compound & space group & case & lab value & theory & remark & result \\
\hline
tetragonal BaAlSiF(100) slab & No. 129 & 12.6 Å film & - & DFT-r2SCAN & - & electron affinity 3.2 eV \\
open-framework Si (Si24) & Cmcm & Ag substituting for Si (site 1 of 3), 8.33% Ag & - & DFT-PBEsol & - & computed ε(lowest unoccupied) − ε(highest occupied) 0.000 eV \\
tetragonal Pd$_{2}$AgSe$_{4}$ & No. 141 & Cu replacing Ag (Cu$_{Ag}$), 1 in 4 & - & DFT-r2SCAN & - & substitution energy -0.2 eV \\
orthorhombic ordered VTa$_{0.5}$Nb$_{0.5}$O$_{4}$ & No. 71 & - & - & DFT-r2SCAN & - & largest atomic spin magnetic moment 1.604 μB \\
tetragonal Rh$_{4}$Pt & No. 87 & neutral Pt antisite on the Rh site (Pt$_{Rh}$), 30-atom cell, Pt-rich & - & DFT-HSE06 & doubtful: it includes the strain energy of another functional's geometry & formation energy E$_{f}$ -0.1 eV \\
LaBSiO$_{5}$ stillwellite & No. 144 & neutral O vacancy defect (v$_{O}$) (site 3 of 5), 24-atom cell & - & DFT-HSE06 & - & computed width of the largest electronic gap close to E$_{F}$ 5.166 eV; computed ε(lowest unoccupied) − ε(highest occupied) 5.166 eV \\
FeGaGe & Fddd & Sn substituting for Ge, 25% Sn & - & DFT-r2SCAN & - & lattice parameter a 4.934 angstrom; b 8.658 angstrom; c-axis lattice parameter 16.75 angstrom; average distance from the impurity site to the 15 nearest atoms 2.972 angstrom; ΔV$_{atom}$/V$_{atom}$ 4.522 % \\
rhombohedral BaAuO$_{2}$(10$\bar{1}$0) slab & No. 166 & 10.9 Å film & - & SG4 & - & density of states within about 0.2 eV of the Fermi energy 1.550 states/eV per atom \\
Sc2O & P-3m1 & (11-20) surface, 8.0 Å film & - & DFT-HSE06 & - & density of states within about 0.2 eV of the Fermi energy 0.522 states/eV per atom \\
tetragonal Hf$_{4}$CN & No. 109 & - & - & DFT-PBEsol & - & density of states within about 0.4 eV of the Fermi energy 0.488 states/eV per atom \\
Hf2MnIr & P4/mmm & Ni substituting for Ir, 1 in 8 & - & N12 & doubtful: it includes the strain energy of another functional's geometry & substitution energy 1.0 eV \\
monoclinic Ti$_{3}$Hf$_{2}$C$_{2}$N$_{3}$ & No. 5 & O replacing C (O$_{C}$) (next to 2 Hf and 4 Ti), 1 in 10 & - & DFT-r2SCAN & - & substitution energy -3.3 eV \\
monoclinic ordered Ga$_{0.5}$Al$_{1.5}$NAs & No. 6 & Zn replacing Al (Zn$_{Al}$) (site 1 of 3), 1 in 12 & - & r²SCAN+D3(BJ) & - & substitution energy 1.1 eV \\
trigonal ordered Rb$_{1.5}$Na$_{0.5}$WO$_{4}$ & No. 164 & H replacing O (H$_{O}$) (2-fold site), 1 in 16 & - & Hartree-Fock & - & computed ε(lowest unoccupied) − ε(highest occupied) 9.767 eV \\
tetragonal Rh$_{2}$In$_{2}$Sn & No. 127 & - & - & HISS+SOC & - & density of states within about 0.2 eV of the Fermi energy 0.331 states/eV per atom \\
rhombohedral Sb$_{4}$Te$_{3}$ & No. 166 & Pd replacing Sb (Pd$_{Sb}$) (6-fold site), 1 in 16 & - & DFT-r2SCAN & - & lattice parameter a 4.275 angstrom; c-axis lattice parameter 41.98 angstrom; average distance from the impurity site to the 6 nearest atoms 2.875 angstrom; ΔV$_{atom}$/V$_{atom}$ -5.138 % \\
monoclinic Ga$_{4}$Al$_{3}$N$_{7}$ & No. 8 & neutral Ga vacancy defect (v$_{Ga}$) (site 4 of 4), 28-atom cell & - & DFT (LDA) & - & computed width of the largest electronic gap close to E$_{F}$ 1.649 eV; computed ε(lowest unoccupied) − ε(highest occupied) 0.249 eV \\
Sr2HfBiO6 & P21/c & (010) surface, 11.9 Å film & - & HSE12+SOC & doubtful: this k-mesh is coarse for a metal & electron affinity 3.3 eV \\
tetragonal SrAl$_{2}$Te$_{4}$(101) slab & No. 125 & 7.7 Å film & - & DFT-PBEsol & - & electron affinity 3.7 eV \\
cubic ZrNbMn$_{2}$(110) slab & No. 225 & 8.7 Å film & - & DFT (LDA) & doubtful: the result may owe much to the strain of another method's geometry & largest atomic spin magnetic moment 2.237 μB \\
orthorhombic Ti$_{4}$Cu$_{2}$AlPt$_{3}$ & No. 38 & - & - & DFT-r2SCAN & - & computed band gap E$_{g}$ 0.0 eV \\
monoclinic ZrVSe$_{4}$ & No. 4 & - & - & DFT-HSE06 & doubtful: it includes the strain energy of another functional's geometry & heat of formation -1.0 eV per atom \\
ZrSHCl & R3m & sheet, 1 layer & - & HSE06+D3 & - & computed band gap E$_{g}$ 3.1 eV \\
GdPt2In & - & (10-10) film, about 8 Å thick & - & DFT-HSE06 & - & net spin moment 1.8 μB/atom \\
monoclinic TaMo & No. 12 & - & - & DFT (LDA) & doubtful: it includes the strain energy of another functional's geometry & heat of formation -0.1 eV per atom \\
Ga & Cmcm & - & - & r²SCAN+D3(BJ) & - & density of states within about 0.2 eV of the Fermi energy 0.316 states/eV per atom; average Fermi velocity 14.34 10⁵ m/s \\
tetragonal AgCl(100) slab & No. 136 & 10.6 Å film & AgCl (Fm-3m): ionisation energy = 6 eV (photoemission threshold) & DFT (LDA) & - & ionisation energy 6.3 eV \\
orthorhombic HfAu$_{4}$Ga(100) slab & No. 65 & 9.8 Å film & - & DFT-HSE06 & - & work function 4.9 eV \\
tetragonal SrMgGaGe$_{2}$(100) slab & No. 119 & 8.6 Å film & - & DFT-PBEsol & - & density of states within about 0.2 eV of the Fermi energy 0.467 states/eV per atom \\
hexagonal Y$_{3}$InO & No. 194 & S replacing O (S$_{O}$), 1 in 6 & - & MACE-MPA-0 (machine-learned potential) & - & substitution energy 3.1 eV \\
tetragonal Sc$_{2}$ZrIn(100) slab & No. 139 & 10.9 Å film & - & DFT-HSE06 & - & computed band gap E$_{g}$ 0.0 eV \\
monoclinic Sr$_{5}$AgO$_{6}$(010) slab & No. 12 & 5.3 Å film & - & DFT-PBEsol & - & work function 2.0 eV \\